Computed values

Calculations on aqueous-phase scission of the germanium–oxygen bond in Ge(OH)$_{2}$F-OGe(OH)$_{3}$ (a molecular model for GeO$_{2}$) by the OH⁻ ion (3 additional explicit H₂O, etchant at 1 mol L⁻¹, associative reaction path) with ωB97M-V/C-PCM//B3LYP-D4 (remark: this method missed its lab check; the change with temperature is unreliable) yield a log10 k (Eyring, per bond, k in s⁻¹, 80 °C, 1 M etchant) of 3.7.

With transition-state theory on HSE06-D3(BJ)//r²SCAN+rVV10 with a CCSD(T) cluster correction, we obtain for the reaction P(SiH3)3(g) + Cl* → P(SiH3)2* + SiH3Cl(g) (exchange with a surface group; the two bonds swap partners) at a surface Si atom on Cl-terminated Si(111) (cell area 1.15 nm²) (remark: not checked against measurements) a lg(k/s⁻¹) for passage over the barrier from the adsorbed state at 800 °C of -6.3 and a lg(k/s⁻¹) for passage over the barrier from the adsorbed state at 1000 °C of -4.0.

With scalar-relativistic r²SCAN, we obtain for a free pair of neutral zinc and krypton atoms (lowest-energy state found, μ > 0 for Kr(δ+) polarity) a dipole at 1.2 Å internuclear separation of 4.45 D, a dipole at 1.3 Å internuclear separation of 4.72 D, a dipole at 1.4 Å internuclear separation of 4.89 D, a dipole at 1.5 Å internuclear separation of 4.97 D, a dipole at 1.6 Å internuclear separation of 4.95 D and a dipole at 1.8 Å internuclear separation of 4.64 D.

With r²SCAN+rVV10, we obtain for wurtzite Ga$_{0.75}$Sc$_{0.25}$N doped with 16.7% La on the cation sites (stress-free, one Ga$_{28}$Sc$_{12}$La$_{8}$N$_{48}$ SQS, homogeneous ferroelectric reversal along the path through the layered-hexagonal nonpolar reference) a mean displacement of the anion sublattice relative to the cation sublattice of 1.169 Å and an effective charge of an anion over its travel of -3.00 e.